LAK on r2SCAN+rVV10 geometries run on hexagonal 2H-MoS2 (P63/mmc) with Mo sites 3.12% occupied by Ta (5.8×10²⁰ dopants/cm³), bulk layered crystal, periodic array of neutral dopants, at the undoped r2SCAN+rVV10 lattice, no spin-orbit coupling (remark: not checked against measurements) finished: cell volume times rms matrix element of the dopant potential between valence states separated by 0.57 Å⁻¹ and lying 0.48 eV from the band edge = 90 eV Å³
HSE06 on r2SCAN geometries run on Mg-doped InAlP2 (P-4m2, 6.25% of Al sites substituted, 6.8×10²⁰ cm⁻³), ordered alloy, periodic array of neutral dopants, at the undoped r2SCAN lattice, no spin-orbit coupling (remark: not checked against measurements) finished: cell volume times rms matrix element of the dopant potential between valence states separated by 0.55 Å⁻¹ and lying 0.19 eV from the band edge = 39 eV Å³
LAK on r2SCAN geometries run on heavily doped InSb (F-43m) with 1.56% substitution of Sb by C ([C] = 2.3×10²⁰ cm⁻³), periodic array of neutral dopants, at the undoped r2SCAN+rVV10 lattice, no spin-orbit coupling (remark: not checked against measurements) finished: cell volume times rms matrix element of the dopant potential between valence states separated by 0.42 Å⁻¹ and lying 0.18 eV from the band edge = 13 eV Å³
LAK on r2SCAN geometries run on heavily doped CdTe (F-43m) with 6.25% substitution of Te by P ([P] = 9.0×10²⁰ cm⁻³), periodic array of neutral dopants, at the undoped r2SCAN+rVV10 lattice, no spin-orbit coupling (remark: not checked against measurements) finished: cell volume times rms matrix element of the dopant potential between valence states separated by 0.68 Å⁻¹ and lying 0.19 eV from the band edge = 57 eV Å³